Calculated properties

crystal; space group; system; method; remark; result
ScNaS2; No. 194; -; PBEsol; -; bulk modulus 56 GPa
SrCuMnGe2; F222; F222 order; r2SCAN; not the ground state; magnetic moment 0.80 μB/atom
GaAu3Sr; No. 129; -; PBEsol; -; formation energy -0.55 eV/atom
HfLa2MgO6; No. 146; -; SevenNet-l3i5 (machine-learned potential); -; lowest optical phonon at the zone centre (negative if imaginary) 53.44 cm⁻¹